First-principles data

According to r2SCAN with HSE06 band edges, the In vacancy (VIn) in CuAu-ordered In₀.₅Ga₀.₅P [P4̄m2, tetragonal] (under the most favorable growth conditions for the defect) has an energy of defect formation with the Fermi level at the gap centre of 3.05 eV. According to r2SCAN with HSE06 band edges, the Ru vacancy (VRu) in B20 RuSi (under the most favorable growth conditions for the defect) has an energy of defect formation with the Fermi level at the gap centre of 0.70 eV.